First-principles data

r²SCAN+rVV10 predicts that W(CO)6 adsorbed on bare GaAs(110) (coverage 0.74 per nm², intact) has a shortest nonbonded distance from O of the adsorbed species to Ga of the substrate surface of 2.68 angstrom and a largest adsorption-induced change in W-C bond length of -0.018 angstrom.